## phosphorus on the silicon site near the HfO₂/silicon(001) interface, at a depth of 0.4 Å in Si, measured from interface 1 between its upper (001) face and HfO₂
DFT (r2SCAN) results
remark: one site in one model; includes a wider rearrangement of the stack; the same calculation in HSE06 missed its lab check
transition level above valence band of Si (+1/-1): 0.61 eV